Compound & Space group & System & Functional & Remark & Result & measured \\
\hline
HfO2(-111) (monoclinic, fluorinated surface, 18.3 F/nm²) & - & top Hf atom (originally bonded to already come out onto the surface, 6.3 Å from its site, and has 6 F) carrying 1 H (the surface has 1 F fewer), restructured surface, 1.31 nm² supercell & r2SCAN+rVV10 & the surface has many rebuilt forms, and lower ones may exist; the surface is metastable, as it has a lower form & atoms-in-molecules (AIM) Bader charge of Hf 2.79 e; outward displacement of the Hf atom -1.32 Å; shortest hafnium–surface bond length 2.06 Å; remaining surface coordination of the Hf atom, ligands excluded 3 & - \\
O-site N in amorphous In-Zn mixed oxide ([In]:[Zn] = 1:1) & - & O site originally coordinated by Zn (1.97 Å) and three In (2.17, 2.17 and 2.22 Å) & HISS & a learned potential made the glass; not checked against measurements, and a related check on crystals missed; one site in one model & charge-state transition level (−/+) under the CBM 0.88 eV; charge-state transition level (−/+) referenced to the VBM 1.88 eV & - \\
Zn impurity at the Σ9 (221)[1-10] symmetric tilt grain boundary in body-centered cubic Mo & - & solute coverage of one atom per 0.89 nm² & DFT-r2SCAN & only its sign was checked against measurements & free-surface minus interface segregation energy per solute atom (Rice-Wang, negative = embrittling), with the most stable site on either fracture surface -0.58 eV; change in the Griffith work of interfacial separation due to the solute (most stable site on either fracture surface) -0.10 J m⁻² & - \\
wurtzite-structure AlN with 25% of its cation sites occupied by Sc & - & (0001) film, equibiaxial strain +2%, one SQS realization, cell contents Al36Sc12N48 & r2SCAN+rVV10 & this method missed its lab check & ε∞,⊥ 4.83; optical dielectric constant along the c-axis 5.07 & - \\
gaseous PtBr(CO)2⁺ & - & singlet, cation of: bromodicarbonylplatinum & ωB97X-D3(BJ) & - & Pt partial atomic charge (Hirshfeld) 0.53 e; Br partial atomic charge (Hirshfeld) 0.00 e; lowest CO ligand charge (Hirshfeld) 0.22 e; most positive carbonyl ligand charge (Hirshfeld) 0.25 e & - \\
amorphous InGaZnO4 & - & O atom (neighbours Zn at 1.86 Å (which has 3 O), Ga at 1.87 Å (4 O), Ga at 1.91 Å (4 O); 2.46 Å from the defect) at an O vacancy (charge 0; the missing O was bonded to 2 Ga and 2 Zn; nearest metals Ga at 1.4 Å, Zn at 1.6 Å, Zn at 2.3 Å, Ga at 2.4 Å and Zn at 3.5 Å) & r2SCAN ΔSCF & not checked against measurements; a learned potential made the glass & ΔBE(O 1s) relative to the O mean in the defect-free film 0.96 eV & - \\
elementary step AlHCl* + * → AlCl* + H* on Ru(0001) & - & - & harmonic transition-state theory on optB88-vdW//rev-vdW-DF2 & the same calculation in rev-vdW-DF2 missed its lab check on barriers & log₁₀(k_−1/s⁻¹), reverse step, per site with θ = 1 for each reacting adsorbate, T = 300 °C 12.5 & - \\
zinc-blende GaAs & F-43m & Au on Ga's site & r2SCAN with HSE06 band edges & spin-orbit coupling matters here, and is left out; a lower state may be missing; less sure for a partly filled d or f shell & charge-state transition level (−/0) referenced to the VBM 0.46 eV; charge-state transition level (−/0) under the CBM 0.89 eV & GaAs (F-43m): defect level above the valence band = 0.397 eV (for Au, acceptor, substitutional, DLTS), defect level above the valence band = 0.05 eV (for Au, acceptor, Hall effect) \\
RuCpEt(CO)2 adsorbed on bare monoclinic WO3(001) & - & not dissociated, surface concentration 0.92E14 cm-2 & rev-vdW-DF2//r2SCAN+rVV10 & not checked against measurements & adsorption energy E_ads (negative = exothermic) -0.82 eV & - \\
gas-phase ion-pair dissociation e⁻ + TeF3 → TeF2⁺ + F⁻ + e⁻ & - & - & r2SCAN-D4//ωB97X-D3(BJ) & not checked against measurements & thermochemical threshold at 0 K 9.32 eV & - \\
porous OSG (SiCOH) network of composition Si27C18O45H54 with three Si atoms for every two methyl groups & - & reaction Si-CH3 + HCl → Si-Cl + CH4 of one molecule with one Si-CH3 bond, 3-bond average, typical sites & PBE0-D3(BJ) on r2SCAN+rVV10 geometries & the same calculation in r2SCAN+rVV10 missed its lab check on reaction energies; the glass is a bond-switching model & overall reaction energy from the separated molecule and glass to the reacted glass and gaseous by-product (negative if exothermic) -0.97 eV & - \\
monoclinic ZrO2 & P21/c & H_i-Al_Zr pair, charge 0, C1 symmetry, atom: the defect's H, with 1 O as neighbours & DFT-r2SCAN & - & highest local vibrational mode (LVM) frequency with only this atom allowed to move 3543 cm-1; Einstein wavenumber along the intermediate principal axis (all other atoms fixed) 938 cm-1; lowest principal Einstein frequency of the atom with the rest of the lattice held fixed 515 cm-1 & - \\
hexagonal La2O3 & P-3m1 & Se_O center, substitutional site 1a, first coordination shell 6 × La and 6 × O, average site-to-neighbour distance 2.94 Å & DD-RSH-CAM & not converged with the cell's size & PL band width W(300 K) for hole capture by the -1 state 0.62 eV & - \\
β-Si3N4 & - & V_Si-C_Si pair, charge 0, spin 1, about C1 symmetry, nucleus: Si with 4 N at 1.70 to 1.80 Å, 1.7 Å from the atom with the most spin & r2SCAN on HSE06 geometries & the ground state is unsure & Voronoi spin population of the atom 0.000 electrons & - \\
O-loss channel forming SeOBr2⁻ in DEA to gaseous SeO2Br2 & - & - & CCSD(T)//ωB97X-D3(BJ) & not checked against measurements & thermochemical threshold at 0 K -0.54 eV & - \\
unmodified copper (100) & - & ordered monolayer of the carboxylic acid C5H10O2 (R-COOH → RCOO* + ½ H2, R = butyl), surface density 5.26 molecules per nm², 2 in each cell & BEEF-vdW on rev-vdW-DF2 geometries & this kind of calculation missed its lab check; such changes were mostly too negative & work function shift ΔΦ on coating -0.71 eV & - \\
*MoOI → *MoI + *O on t-MoSi2(112) (tetragonal phase, Si-terminated) & - & - & rev-vdW-DF2 & - & TS Mo···O distance (bond cleavage) 2.26 Å; modulus of the imaginary harmonic frequency of the transition structure on a rigid slab 102 cm-1; net adsorbate charge at the transition state from Bader analysis -1.25 e; zero-point energy contribution to the forward activation barrier -0.02 eV & - \\
(0001)-oriented wurtzite Al0.67Sc0.33N between shorted (111)-oriented aluminum electrodes & - & 8 cation planes thick, ordered alloy with zigzag chains of the rarer cation, fcc Al strained to fit the film, abrupt single-domain model, with 1 N removed and 1 O added for each outermost cation at its top interface & LDA on r2SCAN+rVV10 geometries & not checked against measurements; an electrode reconstructed; carriers spilled into the film in r2SCAN+rVV10, so barriers and fields reflect a pinned band edge, not the interface; such voltages were far off in lab checks, mostly with the wrong sign & built-in bias Vbi (TE minus BE electron barrier, D = 0) -0.72 V & - \\
thiophene adsorbed on hydroxylated monoclinic HfO2(-111), with 2.3 terminal OH and 2.3 bridging OH per nm² & - & coverage 0.76 per nm², intact & RPBE-D3//r2SCAN+rVV10 & not checked against measurements & adsorption energy E_ads (negative = exothermic) -0.73 eV & - \\
Si(110), with one H on each top Si atom & - & etch step (*Si)SiF3 + HF(g) + HF(g) → *SiH + HF(g) + SiF4(g) (HF breaking the last Si-Si back bond, with a second HF as the proton's relay; once the site has reacted with 2 HF), 1.25 nm² cell & r2SCAN+rVV10 & not checked against measurements; may include the relief of strain in an etched pit & reaction energy from separated reactants to separated products -2.60 eV; reaction energy ΔEr (free reactants to adsorbed products, desorption excluded) -3.09 eV; total desorption energy of the two gaseous products 0.50 eV & - \\
the aqueous cleavage of the Si-O bond of SiF3-OB(OH)2 (a cluster model of borosilicate glass) by H3PO4 & - & 3 further explicit waters, etchant at 1 mol/L, associative path & ωB97M-V/C-PCM//B3LYP-D4 & this method missed its lab check; in ωB97M-V/SMD it lies below a neighboring minimum, so is no barrier from that side & free energy of the Si–O bond-forming transition state TS1 relative to the isolated reactants at 25 °C 24.0 kJ/mol; relative Gibbs energy of the third transition state (hydrogen transfer, 25 °C, separated reactants = 0) 10.7 kJ/mol; relative Gibbs energy of TS4 (hydrogen transfer, 25 °C, separated reactants taken as zero) 27.2 kJ/mol; Gibbs energy of the fifth transition state relative to the separated reactants (Si-O breaks and H transfer, 25 °C) 24.4 kJ/mol & - \\
bare Al(111) & - & O atom (bonded to H, and to 3 Al of the surface) of intact adsorbed OH, coverage 0.91 per nm² & RPBE ΔSCF on r2SCAN+rVV10 geometries & not checked against measurements & XPS chemical shift of O 1s vs. O bonded to 2 H in H2O(g) (adsorbate-free surface work function added) -2.92 eV & - \\
BaMg2Ge2 & I4/mmm & r2SCAN structure & r2SCAN + SOC + Boltzmann transport with a constant relaxation time & the same calculation in r2SCAN missed its lab check on Hall coefficients for a constant mean free path; the mean Hall coefficient's sign depends on the scattering that is assumed & ordinary RH at 295 K (H ∥ a, low-field limit, negative if electron-like) 12.9 ×10⁻¹⁰ m³/C; ordinary weak-field Hall coefficient at 295 K with the field along the c axis (negative for electron-like carriers) 14.8 ×10⁻¹⁰ m³/C; ordinary Hall effect (OHE) coefficient averaged over orientations at 295 K (weak field, negative for electrons) 13.5 ×10⁻¹⁰ m³/C & - \\
Si(OH)F2-OSi(OH)3 + HF2⁻ + NH4⁺ reaction (aqueous, Si-O cleavage, SiO2 cluster model) & - & extra explicit H2O: 3, etchant: 1 mol/L, preassociated, mechanism: associative & r2SCAN-D4/SMD//B3LYP-D4 & this method missed its lab check; the change with temperature is unreliable & log10(k_Eyring/s⁻¹) per bond at 80 °C with 1 mol/L pre-associated etchant 7.8 & - \\
wurtzite CoO(0001) with 5.7 bridging OH per nm² (a model of cobalt's native oxide) & - & H2 adsorbed on a full inhibitor layer of acetylacetone (enol) (bound by Hacac + OH* → C5H7O2* + H2O; 2.8 per nm²), 1.40 nm² cell & r2SCAN+rVV10 & - & minimum H(molecule)–O(surface) distance 2.51 Å; adsorbate net charge from Bader analysis -0.01 e & - \\
pseudomorphic Rh film on Ni(100) & - & - & DFT-PBEsol & the same calculation in r2SCAN+rVV10 missed its lab check on wetting & ΔEf (ML 1) per atom vs. unstrained bulk metal, negative for wetting 0.26 eV; energy cost per atom of growing monolayer 2 from strain-free bulk metal 0.45 eV; Δγ for the first monolayer, bulk-metal reference 0.71 J m⁻²; per-atom atomization energy of the first adsorbed monolayer, to free atoms and the bare substrate 6.41 eV & - \\
Sr and Zr co-doped wurtzite AlN (4.17% and 4.17% of cation sites, respectively) & - & single-domain, fully relaxed Al44Sr2Zr2N48 supercell, one special quasi-random structure & DFT-PBEsol & not checked against measurements & 33 component of the piezoelectric stress tensor e 1.77 C/m2; 31 component of the piezoelectric stress tensor e -0.62 C/m2; 15 component of the piezoelectric stress tensor e -0.38 C/m2; e31,f piezoelectric coefficient of a substrate-clamped film -1.28 C/m2 & - \\
Ca1 F2 & Fm-3m & H_i-F_i pair, minimum-energy configuration at every charge state & DFT-HSE06 & not checked against measurements & relaxation volume ΔV_rel of the 0 charge state 10.3 Å^3; biaxial strain coefficient of the formation energy, (001) plane, tensile strain positive, charge state q = 0 -79 meV/%; lowest slope of formation energy vs. tensile strain among defect orientations, uniaxial stress along [110], charge 0 -36 meV/%; rate of change of the formation energy with uniaxial-stress tensile strain along [110], q = 0, highest value over orientations -5 meV/% & - \\
interstitial H in amorphous In-Zn-O with an In/Zn atomic ratio of 1/5 & - & simulation cell of 150 atoms, sample ID 6, Fermi level at the conduction band bottom, energies vs. ½H2 & DFT-r2SCAN & a learned potential made the glass; not checked against measurements; the trap may ionise in a larger cell; includes a lasting rearrangement of the glass & E_form at the most stable site (OH beside 2 trapped e⁻, q = -1) 0.71 eV & - \\
gaseous 2-C5F8⁻ & - & doublet, anion of: octafluoro-2-pentyne & ωB97X-D3(BJ) & - & zero-point vibrational energy (ZPVE) 1.346 eV & - \\
bare W(110) slab & - & reaction C6H18NSi2* + H2O → SiMe3(NHSiMe3) + OH* at a full inhibitor layer of hexamethyldisilazane (bound by SiMe3(NHSiMe3) → Si2C6H18N* + ½ H2; 2.0 per nm²), 1.48 nm² surface unit cell & r2SCAN+rVV10 & this method missed its lab check on layers' densities and losses; a higher saddle may lie on the way; some of the layer's molecules broke further as it was packed & ΔETS (vs. separated reactants) 0.33 eV & - \\
two-atom system of uncharged C and F in free space & - & lowest electronic state identified & scalar-relativistic r2SCAN & - & energy of the next electron configuration found above the lowest at 0.3 Å separation 0.51 eV; energy of the next electron configuration found above the lowest at 0.35 Å separation 0.38 eV; energy of the next electron configuration found above the lowest at 0.4 Å separation 0.61 eV; energy of the next electron configuration found above the lowest at 0.45 Å separation 0.61 eV; energy of the next electron configuration found above the lowest at 0.5 Å separation 0.58 eV; energy of the next electron configuration found above the lowest at 0.6 Å separation 0.42 eV & - \\